Computed values

adsorbate-free W (110) facet, surface W atom (bonded to 10 W, and to C and Ru of the adsorbate; 0.1 Å above the adsorbate-free surface's top heavy atom; one of 2 alike) beside intact adsorbed (2,4-dimethylpentadienyl)(ethylcyclopentadienyl)ruthenium, at a coverage of 0.88/nm²; PBEsol ΔSCF on r2SCAN+rVV10 geometries (remark: its lab check passed, but had no case like this; partly dissociated, with a bond stretched by over 18%); Fermi-referenced W 4f7/2 XPS binding energy calibrated to a single measured peak: 31.37 eV; ΔBE(W 4f7/2) vs. the substrate peak: -0.02 eV